Simulation summary

When Ag2Mg6Zn (P-3m1) is calculated with r2SCAN, the formation enthalpy is -0.1 eV per atom.
We ran r2SCAN on Pd8Sb2Si (C2/m) and found that its formation enthalpy is -0.5 eV per atom.
We ran r2SCAN on CaCu5-type Ir5Th and found that its formation enthalpy is -0.5 eV per atom.
When Cl3F2Na2Rb3 (I4/mmm) is calculated with r2SCAN+rVV10, the formation enthalpy is -2.5 eV per atom.
We ran r2SCAN+rVV10 on Fr4P4Rb (Cm) and found that its formation enthalpy is -0.5 eV per atom.
We ran r2SCAN+rVV10 on AgBaLaS3 (Pnma) and found that its formation enthalpy is -1.9 eV per atom.
When BaRhZn3 (Imma) is calculated with r2SCAN, the formation enthalpy is -0.4 eV per atom.
We ran r2SCAN on HfTiAg4 (P4/mmm) and found that its formation enthalpy is 0.0 eV per atom.
We ran r2SCAN on Pd9PtZn2 (P4/mmm) and found that its formation enthalpy is -0.2 eV per atom.
We ran r2SCAN on Ni3Pt (Pmmn) and found that its formation enthalpy is -0.1 eV per atom.
We ran r2SCAN on AgPt4Y (F-43m) and found that its formation enthalpy is -0.8 eV per atom.
We ran r2SCAN on Rh6TiW (P-6m2) and found that its formation enthalpy is -0.5 eV per atom.
When In6I5Br (C2/m) is calculated with r2SCAN+rVV10, the formation enthalpy is -0.5 eV per atom.
When In6SnTe10 (C2) is calculated with r2SCAN+rVV10, the formation enthalpy is -0.4 eV per atom.
When AlPdPt2 (P4/mbm) is calculated with r2SCAN, the formation enthalpy is -0.7 eV per atom.
When ScNi2Rh (P4/mmm) is calculated with r2SCAN, the formation enthalpy is -0.5 eV per atom.
We ran r2SCAN+U+rVV10 on AgCl6CsNi (P312) and found that its formation enthalpy is -1.0 eV per atom.
We ran r2SCAN on Ag2Au3Mg4 (C2/m) and found that its formation enthalpy is -0.4 eV per atom.
When Co4Ga6La (P-6m2) is calculated with r2SCAN, the formation enthalpy is -0.2 eV per atom.
We ran r2SCAN on Na5O4Rh (C2/m) and found that its formation enthalpy is -1.3 eV per atom.
We ran r2SCAN on EuInGe2O7 (C2) and found that its formation enthalpy is -2.2 eV per atom.
We ran r2SCAN+rVV10 on BrGd2H2I3 (P3m1) and found that its formation enthalpy is -1.5 eV per atom.
When Al2LaSc (P4/mmm) is calculated with r2SCAN, the formation enthalpy is -0.4 eV per atom.
When Al3Cu2FeHfZr2 (Amm2) is calculated with r2SCAN, the formation enthalpy is -0.4 eV per atom.
When La2AgBiS5 (Pnma) is calculated with r2SCAN, the formation enthalpy is -1.6 eV per atom.
We ran r2SCAN+rVV10 on AuBr6CuK2 (I4/mmm) and found that its formation enthalpy is -1.0 eV per atom.
We ran r2SCAN on ZrTi2NiPd3As4 (Pm) and found that its formation enthalpy is -0.8 eV per atom.
When BaF8In2 (C2/m) is calculated with r2SCAN, the formation enthalpy is -3.2 eV per atom.
When AlNi2Y6 (Immm) is calculated with r2SCAN, the formation enthalpy is -0.3 eV per atom.
We ran r2SCAN on Au2CaMgZn (I-4m2) and found that its formation enthalpy is -0.6 eV per atom.
When BaEr2O10Si3 (P2_1/m) is calculated with r2SCAN, the formation enthalpy is -3.5 eV per atom.
When HfTiZr6 (Amm2) is calculated with r2SCAN, the formation enthalpy is 0.0 eV per atom.